Simulation summary

At the r²SCAN level, the (10-10) surface plane of trigonal Li1 Sb1 Te2 (P-3m1) (d_slab = 11.1 Å) shows a CBM depth below vacuum of 4.1 eV.

According to r²SCAN, the (100) surface plane of orthorhombic C1 N1 Nb2 (Imm2) (d_slab = 7.5 Å) has a calculated bandgap of 0.0 eV.

According to PBE, a (001) surface slab of Au1 Bi2 Cu1 Fe2 (approximately 8 Å thick, with Sb on the outermost Bi sites) has a calculated bandgap of 0.0 eV.

At the HSE06@PBE level, a sheet of W2S3Se (Cm) (2 layers) (remark: doubtful) shows an E_vac − E_VBM of 5.3 eV.

At the LDA level, the (001) surface plane of FeSi-type ruthenium monosilicide (P213) (d_slab = 11.7 Å) shows a surface energy γ of 2.5 J m-2.

According to LDA, the (110) surface plane of zinc-blende Si0.5Ge0.5 (11.8-Å-thick slab passivated with hydrogen) has an E_vac − E_VBM of 4.6 eV.

At the PBEsol level, the (110) surface of ScTaFe (Fmmm) (4.5 Å film) (remark: doubtful) shows an electron work function of 3.7 eV.

In the lab, KBH4 (F-43m) shows a formation enthalpy of -0.392 eV/atom (cubic, 298 K). According to LDA, cubic potassium borohydride (F-43m) has a heat of formation of -0.5 eV atom⁻¹.